Calculated properties

| crystal | symmetry | system | theory | result |
|---|---|---|---|---|
| In9AuNi5 | P31m | - | GGA-PBEsol | C33 211.8 GPa; C44 52.27 GPa; isotropic Poisson ratio (VRH) 0.304; longitudinal sound velocity vl (polycrystalline) 4.292 km/s; vt (polycrystal) 2.278 km/s; elastic Debye temperature θD 289.0 K |
| Al3CoNi2 | P4/mmm | - | GGA-PBEsol | C33 227.6 GPa; C44 136.2 GPa; isotropic Poisson ratio (VRH) 0.288; longitudinal sound velocity vl (polycrystalline) 6.951 km/s; vt (polycrystal) 3.793 km/s; elastic Debye temperature θD 556.7 K |
| Ga2Mo3 | P4/mbm | - | GGA-PBEsol | C33 310.9 GPa; C44 147.7 GPa; isotropic Poisson ratio (VRH) 0.303; longitudinal sound velocity vl (polycrystalline) 6.085 km/s; vt (polycrystal) 3.236 km/s; elastic Debye temperature θD 437.4 K |
| Sc4GaC2Pb | P-6m2 | - | GGA-PBEsol | C33 185.8 GPa; C44 52.92 GPa; isotropic Poisson ratio (VRH) 0.225; longitudinal sound velocity vl (polycrystalline) 5.621 km/s; vt (polycrystal) 3.350 km/s; elastic Debye temperature θD 424.9 K |
| CuTaSi | P6_3/mmc | - | HSE | C33 255.4 GPa; C44 132.1 GPa; isotropic Poisson ratio (VRH) 0.283; longitudinal sound velocity vl (polycrystalline) 5.619 km/s; vt (polycrystal) 3.092 km/s; elastic Debye temperature θD 424.5 K |
| AuCo2InSn4 | P-3m1 | - | GGA-PBEsol | C33 166.7 GPa; C44 49.98 GPa; isotropic Poisson ratio (VRH) 0.311; longitudinal sound velocity vl (polycrystalline) 4.072 km/s; vt (polycrystal) 2.131 km/s; elastic Debye temperature θD 261.7 K |
| ordered In0.5Al0.5P0.5As0.5 | P3m1 | lattice fixed to that of InAlPSb | r²SCAN | C33 101.7 GPa; C44 29.75 GPa; isotropic Poisson ratio (VRH) 0.167; longitudinal sound velocity vl (polycrystalline) 4.785 km/s; vt (polycrystal) 3.025 km/s; elastic Debye temperature θD 329.2 K |
| BaAlTe2F | P4/mmm | on the lattice of BaScTe2F | GGA-PBEsol | C33 62.43 GPa; C44 27.88 GPa; isotropic Poisson ratio (VRH) 0.223; longitudinal sound velocity vl (polycrystalline) 3.658 km/s; vt (polycrystal) 2.183 km/s; elastic Debye temperature θD 238.6 K |
| V3NbMn2 | P4/mmm | - | r²SCAN | C33 261.2 GPa; C44 76.60 GPa; isotropic Poisson ratio (VRH) 0.352; longitudinal sound velocity vl (polycrystalline) 6.487 km/s; vt (polycrystal) 3.103 km/s; elastic Debye temperature θD 441.3 K |
| ordered TlO3Br0.5Cl0.5 | R3m | - | r²SCAN | C33 23.55 GPa; C44 12.19 GPa; isotropic Poisson ratio (VRH) 0.289; longitudinal sound velocity vl (polycrystalline) 2.549 km/s; vt (polycrystal) 1.387 km/s; elastic Debye temperature θD 177.3 K |
| Ni2Rh4Ti2B | I4/mmm | - | GGA-PBEsol | C33 344.5 GPa; C44 93.67 GPa; isotropic Poisson ratio (VRH) 0.323; longitudinal sound velocity vl (polycrystalline) 6.280 km/s; vt (polycrystal) 3.210 km/s; elastic Debye temperature θD 462.1 K |
| barium selenide | P6_3/mmc | - | HSE | C33 87.73 GPa; C44 21.19 GPa; isotropic Poisson ratio (VRH) 0.267; longitudinal sound velocity vl (polycrystalline) 3.574 km/s; vt (polycrystal) 2.016 km/s; elastic Debye temperature θD 202.2 K |
| TaW4V4 | I4/mmm | - | r²SCAN | C33 369.8 GPa; C44 42.58 GPa; isotropic Poisson ratio (VRH) 0.394; longitudinal sound velocity vl (polycrystalline) 4.822 km/s; vt (polycrystal) 2.021 km/s; elastic Debye temperature θD 276.5 K |
| FeBaTeO6 | P312 | - | r²SCAN | C33 126.5 GPa; C44 37.04 GPa; largest atomic spin magnetic moment 1.814 Bohr magnetons; isotropic Poisson ratio (VRH) 0.309; longitudinal sound velocity vl (polycrystalline) 5.585 km/s; vt (polycrystal) 2.937 km/s |
| Zn2MgO3 | P-3m1 | - | GGA-PBEsol | C33 314.6 GPa; C44 71.03 GPa; isotropic Poisson ratio (VRH) 0.300; longitudinal sound velocity vl (polycrystalline) 7.020 km/s; vt (polycrystal) 3.755 km/s; elastic Debye temperature θD 587.1 K |
| Fr3HBr2 | P-3m1 | - | HSEsol | C33 16.36 GPa; C44 9.24 GPa; isotropic Poisson ratio (VRH) 0.281; longitudinal sound velocity vl (polycrystalline) 1.840 km/s; vt (polycrystal) 1.015 km/s; elastic Debye temperature θD 95.36 K |